Simulation summary

r2SCAN gives AgCu2PS4 (Pmn2_1, orthorhombic) (+1.6% uniaxial strain parallel to [010]) a strain energy E_s of 1.076 meV/atom and a σ (uniaxial, tension positive) of 1.180 GPa.

PET-OMat-S (machine-learned potential) predicts that Ru5Ni (P-6m2, hexagonal) (+1.2% uniaxial strain parallel to [1-100]) has a strain energy E_s of 2.387 meV/atom and a σ (uniaxial, tension positive) of 4.743 GPa.

rVV10 predicts that WMo3Se8 (P-6m2, hexagonal) (+1.5% [11-20] uniaxial strain, lateral dimensions fixed) has a strain energy E_s of 2.370 meV/atom and a σ (uniaxial, tension positive) of 2.324 GPa.

Vashishta (force field) predicts that SiO2 (P6_322, hexagonal) ([11-20]–[1-100] shear strain: +2.25%) has a strain energy E_s of -0.863 meV/atom and a shear stress τ of 0.750 GPa.

r2SCAN predicts that beta-WO3 (Pbcn, orthorhombic) (+0.5% uniaxial strain parallel to [100]) has a strain energy E_s of 0.267 meV/atom and a σ (uniaxial, tension positive) of 0.467 GPa.

PBEsol gives GaAl2B2Sb5 (R3m) (-1.5% uniaxial strain along [0001]) a strain energy E_s of 2.270 meV/atom and a σ (uniaxial, tension positive) of -1.993 GPa.

PBEsol predicts that In3AlP3As (Amm2, orthorhombic) ((010) biaxial strain, ε_∥ = +2.4%, ε_⊥ = 0) has a strain energy E_s of 13.66 meV/atom and an average in-plane normal stress (+ tensile, − compressive) of 3.509 GPa.

r2SCAN predicts that Sr4As2ClBr (P2/m, monoclinic) (+2% equibiaxial strain in (100)) has a strain energy E_s of 5.313 meV/atom and an average in-plane normal stress (+ tensile, − compressive) of 1.288 GPa.

LAK gives cubic Si3N4 (+2.4% [001] uniaxial strain, lateral dimensions fixed) a strain energy E_s of 7.872 meV/atom and a σ (uniaxial, tension positive) of 12.55 GPa.

r2SCAN-L gives delafossite CuInO2 (R-3m) (+1% uniaxial strain along [0001]) a strain energy E_s of 0.778 meV/atom and a σ (uniaxial, tension positive) of 2.378 GPa.

PBEsol gives Ag2TlBiCl6 (R3, rhombohedral) (+3% equibiaxial strain in (0001)) a strain energy E_s of 4.195 meV/atom and an average in-plane normal stress (+ tensile, − compressive) of 0.849 GPa.

r2SCAN predicts that double perovskite Ca3WO6 ((100) biaxial strain, ε_∥ = +2.4%, ε_⊥ = 0) has a strain energy E_s of 13.66 meV/atom and an average in-plane normal stress (+ tensile, − compressive) of 6.689 GPa.

SCAN+rVV10 predicts that BaAl2O4 (Ama2, orthorhombic) ((001) biaxial strain, ε_∥ = +2%, ε_⊥ = 0) has a strain energy E_s of 8.184 meV/atom and an average in-plane normal stress (+ tensile, − compressive) of 4.543 GPa.

vdW-DF2 gives β-Ga2O3 (-1.6% uniaxial strain parallel to [100]) a strain energy E_s of 1.331 meV/atom and a σ (uniaxial, tension positive) of -2.151 GPa.

PBEsol predicts that TiSiC2 (R3m) (+2% biaxial strain in the (0001) plane) has a strain energy E_s of 11.24 meV/atom and an average in-plane normal stress (+ tensile, − compressive) of 7.533 GPa.

SevenNet-0+D3(BJ) (machine-learned potential) gives In2Al3N5 (R3m, rhombohedral) (-1% equibiaxial strain in (0001)) a strain energy E_s of 2.882 meV/atom and an average in-plane normal stress (+ tensile, − compressive) of -3.730 GPa.